DFT results

Formula	System	Functional	Average number of bonds between adsorbate and surface, Nb [per molecule]	N_ads–Cu_surf bond distance [Å]
clean Cu(111) single-crystal surface	ordered monolayer of the amine C6H7N (R-NH2 → RNH2*, R = phenyl), surface density 3.64 molecules per nm², 1 in each cell	rev-vdW-DF2	1	2.25